DFT results

We ran PBEsol ΔSCF on r²SCAN+rVV10 geometries on a surface Y atom (bonded to 5 O, and to Cl of the adsorbate; 1.2 Å below the adsorbate-free surface's top heavy atom) beside reacted HfCl4 (split into Cl3Hf (on O and Y) and Cl (on Y)) on OH-terminated bixbyite Y2O3(111) with a bridging OH density of 3.1 nm⁻² (surface concentration Γ = 0.52 nm⁻²) (remark: its lab check passed, but had no case like this; its calibration, in a metal, may not carry over; other products may be lower; less sure for a transition metal in a compound) and found that its EB(Y 3d5/2) (adsorbate-free surface E_vac = 0, calibrated to one experimental line) is 159.94 eV.